Simulation summary

Crystal  System  Functional  Remark  Result
(101)-oriented alpha-cristobalite SiO₂ with 4.9 Q3 Si-OH surface sites per nm²  band of the C-H stretch of CH3 bonded to C (mixed with the antisymmetric C-H stretch of CH2 bonded to C and Zn; one mode per cell) at the reacting site after the step Hf-O-H* + ZnEt2 → Hf-O-ZnEt* + C2H6 (earlier: HfCl4 binds at O-H and loses Cl as HCl, then H2O replaces the grafted group's Cl with OH, releasing HCl (three times)), 1.6 nm² cell  r2SCAN+rVV10  the product may have lower forms  average bond length for the stretching mode 1.095 angstrom; Cartesian force constant of the bonded pair projected onto the bond axis 29.4 eV/Å²; contribution of the assigned motion to the band 60 %
β-Si₃N₄(0001) with 6.0 NH₂/nm² and 6.0 NH/nm²  band of the symmetric N-H stretch of weakly hydrogen-bonded NH2 bonded to Hf and Si (one mode per cell) at the reacting site after the step N-H* + HfBr4 → N-HfBr3* + HBr, 1.5 nm² cell  r2SCAN+rVV10  the product may have lower forms  average bond length for the stretching mode 1.016 angstrom; Cartesian force constant of the bonded pair projected onto the bond axis 39.8 eV/Å²; d(H···Br/N) 2.33 angstrom
H-terminated Si(110) (apart from the reaction site)  band of the Ge-H stretch of GeH3 bonded to Ge (one mode per cell) at the reacting site after the step Ge2H6(g) → GeH3* + GeH3* (at two bonded surface atoms (bare Si and bare Ge)), 1.3 nm² cell  rev-vdW-DF2  the product may have lower forms  average bond length for the stretching mode 1.536 angstrom